[r2SCAN-D4//ωB97X-D3(BJ)] gas-phase DI channel e⁻ + ZrCl4 → 2e⁻ + ZrCl3⁺ + Cl (remark: not checked against measurements): minimum energy thermochemically required for the reaction at 0 K = 12.72 eV
[PBEsol ΔSCF on r2SCAN geometries] wurtzite zinc(II) oxide (space group P63mc), substitutional Sn on the Zn site paired with substitutional Sn on the Zn site, charge +2, atom: Sn with 4 O at 2.02 to 2.15 Å, part of the defect (remark: such values missed their lab check, which had only other elements; less sure, as charge may have moved towards the hole): Sn 3d binding energy minus that of tin substituting for zinc in charge state +2 = -0.74 eV
[RPBE] fcc metallic rhodium, vacancy-assisted diffusion of substitutional Co on Rh sites, path: the lowest for long-range travel (remark: the same calculation in PBEsol missed its lab check): ΔV_m (> 0 if the migration barrier rises under compression) = 2.4 Å³, minimum ∂E_m/∂ε_biax over orientations, (111) plane, tensile strain positive = -69 meV/%, biaxial strain sensitivity of the activation energy for migration, (111) plane, tension positive, signed maximum over orientations = -43 meV/%, minimum strain derivative of the migration barrier over orientations, uniaxial stress along [100] (tensile strain positive) = -95 meV/%, maximum strain derivative of the migration barrier over orientations, uniaxial stress along [100] (tensile strain positive) = 26 meV/%
[r²SCAN] C (space group Fd-3m), in tension along [111], other stresses relaxed: volume strain ε_V in tension at ε = 1% = 0.9 %, volume strain ε_V in tension at ε = 2.5% = 2.3 %, volume strain ε_V in tension at ε = 5% = 4.6 %, volume strain ε_V in tension at ε = 7.5% = 6.9 %, volume strain ε_V in tension at ε = 10% = 9.2 %, volume strain ε_V in tension at ε = 12.5% = 11.4 %
[r²SCAN] indium zinc oxide (amorphous, 1 In per 5 Zn), O atom (bonded to 4 Zn at 1.93 to 2.18 Å), no defects, quench #2 (remark: such values missed their lab check; a learned potential made the glass): ¹⁷O QCC (C_Q) = 3.44 MHz, quadrupolar asymmetry parameter η_Q = 0.31
[r2SCAN on r2SCAN+rVV10 geometries] hydroxylated monoclinic HfO2(-111), with 2.3 terminal OH and 2.3 bridging OH per nm², surface Hf atom (bonded to 6 O, and to N of the adsorbate; 1.6 Å below the adsorbate-free surface's top heavy atom) beside intact adsorbed (3-aminopropyl)triethoxysilane, coverage 0.76 per nm² (remark: partly dissociated, with a bond stretched by over 18%; a bond of the surface opens): Bader effective charge of hafnium in the ground state = 2.66 e, q_Bader(Hf) with the core hole (hole charge included) = 2.79 e
[HSE] wurtzite gallium(III) nitride (space group P63mc), Co interstitial, charge +2, spin 3/2, about C3v symmetry, nucleus: N with 4 Ga at 2.00 to 2.09 Å and 1 Co at 2.04 Å, 2.04 Å from the atom with the most spin, mean of 3 alike: ¹⁴N A-tensor eigenvalue of smallest magnitude = 5.05 MHz, principal component of A(¹⁴N) with the second-largest magnitude = 5.97 MHz, A(¹⁴N) principal value (largest in magnitude) = 8.31 MHz, part of the ¹⁴N hyperfine constant a_iso due to core-electron spin polarization = -1.22 MHz
[PBEsol ΔSCF on r2SCAN+rVV10 geometries] Mo(110), with half a layer of O in threefold hollows (2×1), C atom (bonded to H, 2 C and Hf; one of 5 alike) of intact adsorbed HfCp(NMe2)3, coverage 0.89 per nm² (remark: its lab check passed, but had no case like this; at best metastable, as a reacted form is lower; the hole is probably overscreened in this small cell; a charge-transfer final state, so the main line may lie higher): C 1s binding energy (referenced to the Fermi level, calibrated to one measured line) = 285.06 eV
[HISS] interstitial H near the interface of Hf0.5Zr0.5O2/SiO2 on Si(001), 1.6 Å into the amorphous SiO2 from interface 1, the upper (001) face of Si against SiO2, bonded to 1 Si at charge +1, bonded to 1 Si at charge -1, Fermi level at the VBM of Si, against H2 molecules (remark: one site in one model; probably a metastable form; not checked against measurements): defect formation energy in charge state 0 = 2.40 eV
[r2SCAN-D4//ωB97X-D3(BJ)] the gas-phase dissociation GeCl3(OSiMe3) → GeCl2(OSiMe3) + Cl (remark: not checked against measurements): bond cleavage energy at 0 K = 3.81 eV
[PBEsol with spin-orbit coupling] ML NbOBr2 (structure type: NbOI2), at +4% strain along the halogen-bridged axis with the other axis held, relaxed from a polar start (remark: not checked against measurements): valence band maximum relative to the vacuum above (at X) = -5.544 eV, E_C(Y) − E_vac,top = -4.874 eV
[RPBE//rev-vdW-DF2] loss of one H atom from adsorbed CH2CHCH to the surface, forming CHCHCH* and H*, on Si-terminated CoSi2(111): activation energy from the adsorbed reactant = 0.56 eV
[RPBE at r2SCAN's lattice] anatase TiO2 (space group I41/amd), N on O's site next to Y on Ti's site, charge +1, C1 symmetry, local vibrational mode: the only one, mainly a stretch of O-N (remark: its lab check passed, but had no case like this): harmonic vibrational wavenumber = 1121 cm^-1
[TASK on r2SCAN geometries] P63mc ZnO containing 2.6×10²¹ cm⁻³ of Si_Zn substitutional defects (6.25% of Zn sites), neutral dopants in a periodic supercell, undoped r2SCAN lattice parameters, without SOC (remark: the same calculation in HSE06 missed its lab check): calculated bandgap shift upon doping, measured between the host-like band edges = -0.433 eV
[TASK on r2SCAN geometries] InAs (space group F-43m) doped with 5.6×10²⁰ cm⁻³ Te occupying 3.12% of the As sublattice, ordered doping with neutral centers, lattice parameters constrained to undoped r2SCAN+rVV10 values, excluding spin-orbit coupling (remark: the same calculation in HSE06 missed its lab check; the sampled k-points may miss some valleys): Fermi energy referenced to the VBM = 1.918 eV, blue shift of the absorption edge = 1.389 eV, electron optical effective mass = 0.264 mₑ, unscreened plasma energy ħω_p = 1.70 eV
[ωB97M-V//ωB97X-D3(BJ)] gas-phase EI fragmentation pathway PFBr2 + e⁻ → PBr2 + F⁺ + 2e⁻ (remark: not checked against measurements): minimum energy thermochemically required for the reaction at 0 K = 22.37 eV